K2TlInI4 (P2/m) by r2SCAN+rVV10 → energy of formation -1.33 eV/atom